V3Rh2Pt3 (space group Immm) by r²SCAN -> net magnetic moment μ 0.0 μB/atom
La4 Pd1 Pt3 (space group Pmm2) by r²SCAN -> ε2^inter(0.5 eV) 33, ε2^inter(0.75 eV) 20, ε2^inter(1 eV) 13, ε2^inter(1.25 eV) 10, ε2^inter(1.5 eV) 10, ε2^inter(2 eV) 13
Sc3SnTe2 (space group C2/m) by r2SCAN+rVV10 -> Re(ε) at 633 nm 4.0, imaginary part of the dielectric function at 633 nm 13
Mo7 Ti1 (space group R-3m) by r²SCAN -> ε2^inter(0.5 eV) 88, ε2^inter(0.75 eV) 44, ε2^inter(1 eV) 35, ε2^inter(1.25 eV) 38, ε2^inter(1.5 eV) 37, ε2^inter(2 eV) 30
Fe6 Mg1 P4 (space group P-6m2) by r²SCAN -> net magnetic moment μ 0.5 μB/atom
As1 Co1 O6 Sb1 (space group P-31c) by r2SCAN+U -> avg. Bader vol. (Co) 9.8 Å³, avg. Bader vol. (Sb) 8.9 Å³, avg. Bader vol. (As) 5.9 Å³, avg. Bader vol. (O) 12.1 Å³
Ca1 La1 Mn1 Nb1 O6 (space group Pc) by HSE -> calculated lowest direct bandgap 3.43 eV
Ru1 Ti1 V2 (space group Immm) by r²SCAN -> second-order elastic constant C11 393 GPa, second-order elastic constant C12 143 GPa, second-order elastic constant C13 105 GPa, second-order elastic constant C22 355 GPa, second-order elastic constant C23 155 GPa, second-order elastic constant C33 341 GPa
B2 Cr2 Ir1 (space group Pnnm), 193Ir Mössbauer spectrum by r²SCAN -> δ(Ir) relative to metallic Ir 0.87 mm/s
Co17 H3 Y2 (space group R-3m) by r²SCAN -> calculated VBM–CBM gap 0.0 eV
Ca1 Cl6 Cs2 Ge1 (space group Fm-3m) by r2SCAN with spin–orbit coupling -> spin splitting ΔEVB 0.00 meV, spin-splitting coefficient αVB 0.00 eV Å, SOC-induced conduction-band spin splitting 0.00 meV, spin-splitting parameter α of the conduction band 0.00 eV Å
Br8 Cd1 Mn3 (space group R-3m) by r2SCAN+U+rVV10 -> electron effective mass for density of states calculations 0.46 m0, effective density of states in the conduction band at 300 K 7.8e+18 per cm³, energy separation to the next conduction band of the same spin 0.43 eV, valence-band hole effective mass 2.8 m0, hole density-of-states effective mass 5.6 m0, Nv at 300 K 3.4e+20 per cm³